First-principles data

Crystal  Space group  Case  Method  Remark  Result  expt.
triclinic Sn₃ZnO₄  P1̄, triclinic  neutral vacant Sn site (site 2 of 3), 32-atom cell, from the pure elements  MACE-MPA-0+D3(BJ) (machine-learned potential)  doubtful: it relaxed to a cell whose proportions differ from the given one's by over 8%  defect formation energy 2.3 eV  -
trigonal ordered Ba₀.₅Ca₀.₅Ga₂P₂  P3̄m1, trigonal  neutral F in an interstitial position, 30-atom cell, from the pure elements  PBE  -  defect formation energy -3.3 eV  -
monoclinic In₆Se₅S  Cm, monoclinic  -  PET-OMat-S+D3(BJ) (machine-learned potential)  -  ΔHf -0.5 eV/atom  -
rhombohedral ordered Sn₀.₅Ge₀.₅  R3m, rhombohedral  -  AM05+SOC  doubtful: it includes the strain energy of another functional's geometry  ΔHf 0.1 eV/atom  -
alpha-cristobalite SiO₂  P4₃2₁2, tetragonal  (0 0 1) surface, 5.3 Å film  PBEsol  -  ionization potential (IP) 7.7 eV  SiO2 (amorphous): ionisation energy = 9.4 eV
Ag6InSn  P4/mmm  neutral In vacancy, 32-atom cell  r²SCAN  -  mean radial shift ⟨Δr⟩ of the defect's first neighbours (negative if inward) -0.043 Å; greatest distance moved by any host atom 0.133 Å  -
tetragonal VCoCuAl  P4mm, tetragonal  (1 1 0) surface, 3.9 Å film  PBE  -  computed electronic band gap 0.0 eV  -
ordered Hf₀.₅Zr₀.₅  -  (112̄0)-oriented film, about 10 Å thick  PBE  -  lattice parameter a 5.127 Å; lattice constant b 5.572 Å; average nearest-neighbor distance 3.044 Å; thickness between the outermost atoms 7.795 Å  -
PdCoNi5AgIn4  Pmm2  -  r²SCAN  -  density of states within about 0.4 eV of the Fermi energy 0.656 states/eV per atom; DOS spin polarization near EF -22.14 %; max. atomic spin moment ms 1.805 μ_B  -
rhombohedral GeSb₂Se₂Te₂  R3m, rhombohedral  nanosheet, 1 layer  rev-vdW-DF2  doubtful  ionization potential (IP) 5.3 eV  -
orthorhombic HfO₂  P2₁2₁2, orthorhombic  (0 1 0) surface, 5.1 Å film  PBEsol  -  average nearest-neighbor distance 1.962 Å; slab thickness between the outermost nuclei 4.324 Å; minimum interatomic distance 1.914 Å  -
orthorhombic ordered Ge₀.₇₅Si₀.₂₅O₂  Immm, orthorhombic  neutral vacant Ge site (site 2 of 2), 36-atom cell  WC  doubtful: the moment doesn't fit the electron count, so bands are partly filled on this k-mesh  net magnetic moment of the simulation cell (spin only) 3.793 μ_B; max. atomic spin moment ms 0.523 μ_B  -